DFT results

Within r2SCAN+rVV10, a neutral O vacancy (site 2 of 4) in UPb2TeO8 in P21/c (24-atom cell, from the pure elements) is found to have a formation enthalpy of 3.3 eV. Within rev-vdW-DF2, a neutral vacant tellurium site (VTe) (site 3 of 3) in NbW3Se5Te3 in Cm (supercell size: 24 atoms, reference: pure elements) (remark: doubtful: it includes the strain energy of another functional's geometry) is found to have a formation enthalpy of 2.3 eV. A neutral vacant antimony site (VSb) (site 3 of 5) in BiSb5Te9 in P3m1 (supercell size: 45 atoms, reference: pure elements) was studied in r2SCAN+D3(BJ), where its formation enthalpy equals 1.9 eV. Within PBEsol, a neutral native indium interstitial (In_i) in InCrGaF6 in C2 (supercell size: 27 atoms, reference: pure elements) is found to have a formation enthalpy of 0.8 eV. Within PET-OMat-S (machine-learned potential), a neutral indium-on-hafnium antisite defect (InHf) in HfMn4In in F-43m (supercell size: 24 atoms, reference: pure elements) is found to have a formation enthalpy of 2.2 eV. Within SOGGA, a neutral gallium-on-aluminum antisite defect (GaAl) in InGa3Al2P6 in C222 (supercell size: 24 atoms, reference: pure elements) (remark: doubtful: it includes the strain energy of another functional's geometry) is found to have a formation enthalpy of 0.2 eV. A neutral tellurium-on-selenium antisite defect (TeSe) (site 2 of 3) in Ge8SSe3Te4 in Pm (supercell size: 32 atoms, reference: pure elements) was studied in r2SCAN+rVV10, where its formation enthalpy equals 0.3 eV. A neutral manganese-on-nickel antisite defect (MnNi) in Na2MnNiO4 in P2/m (supercell size: 32 atoms, reference: pure elements) was studied in TM (remark: doubtful: it includes the strain energy of another functional's geometry), where its formation enthalpy equals -1.6 eV. Within PET-OMat-S (machine-learned potential), a neutral cerium-on-nickel antisite defect (CeNi) in CeNi2Si2 in I4/mmm (supercell size: 25 atoms, reference: pure elements) is found to have a formation enthalpy of 3.0 eV. Within WC, a neutral Zn vacancy (site 2 of 6) in Zn2SSe in Cm (24-atom cell, from the pure elements) (remark: doubtful: it includes the strain energy of another functional's geometry) is found to have a formation enthalpy of 3.0 eV. Within r2SCAN+rVV10, a neutral vacant oxygen site (VO) (site 3 of 3) in K2BaCuN6O12 in Fmmm (supercell size: 44 atoms, reference: pure elements) (remark: doubtful: it includes the strain energy of another functional's geometry) is found to have a formation enthalpy of 2.1 eV. A neutral Mo-on-Cr antisite in Mo3Cr in Pm-3n (32-atom cell, Mo-rich) was studied in r2SCAN, where its formation enthalpy equals 0.6 eV.